Simulation summary

formula, system, functional, remark, result
zero-bias junction of w-Al0.67Sc0.33N(0001) with C-terminated TiC(111) on both sides, "rock-salt TiC contacts strained to fit a film 8 cation layers thick, ordered alloy with the less common cation in zigzag chains, single polarization domain", HSE06 band edges on the r2SCAN+rVV10 line-up, "this method missed its lab check; the electrode is strained by up to 7.1%; an electrode reconstructed; an interface reacted; a band edge is near the Fermi level in r2SCAN+rVV10, so carriers may spill into the film", electron barrier Φe at the interface with negative bound polarization charge 3.22 eV; electron SBH at the interface on the head side of the polarization vector 1.71 eV; depth of the valence-band maximum below the electrode Fermi level (P away from the interface) 0.59 eV; p-type Schottky barrier with polarisation pointing towards the interface 2.10 eV
polar orthorhombic (Pca21) ZrO2 with Gd on 6.25% of the cation sites and F on 3.12% of the anion sites, "stress-free, one quasi-random Zr30Gd2O62F2 cell, single domain, axis 1 the long one and 3 along the polarization as counted from fluorite", HSE, not checked against measurements, stiffness matrix element C44 84 GPa; stiffness matrix element C55 75 GPa; stiffness matrix element C66 112 GPa
aqueous C6H12NO4⁻, "singlet, protonated at alcohol O ×2; ligand, in any protonation state: bicinate", B3LYP-D4/C-PCM with no outer waters, -, internuclear distance between the most positively charged H and the O bonded to it 0.985 Å; ZPE 498.7 kJ/mol
an isolated pair of neutral Ti and Te atoms, "lowest electronic state found, head-on collision, by centre-of-mass energy", scalar-relativistic MP2, not checked against measurements, minimum interatomic separation R_min in a collision at 3000 eV 0.4255 Å